Within PET-OMat-S (machine-learned potential), Ag4 Si1 (I-42m) (remark: without LO-TO splitting) is found to have a top zone-centre optical mode of 305 1/cm.

Cd2 Se2 Te1 Zn1 (P3m1) was studied in GGA-PBEsol, where its lowest q = 0 optical phonon frequency ν_opt (minus sign if imaginary) equals 29.05 1/cm, its κ_l,avg (300 K) equals 6.787 W/(m·K), its lattice thermal conductivity perpendicular to the c axis at 300 K equals 7.078 W/(m·K), its phonon thermal conductivity along the c-axis at 300 K equals 6.206 W/(m·K) and its κ_l,avg (300 K, no isotope scattering) equals 6.927 W/(m·K).

Within GGA-PBEsol, Pb2Cd2SeTe3 (Pm) is found to have a formation energy per atom of -0.34 eV atom⁻¹.

Within r²SCAN, Fe2 Ta1 Zr1 (P4/mmm) (cell parameters taken from ZrTaRu2) is found to have a ⟨d_NN⟩ of 2.734 Å and a ⟨d⟩ from the Fe site to its 14 NNs of 2.966 Å.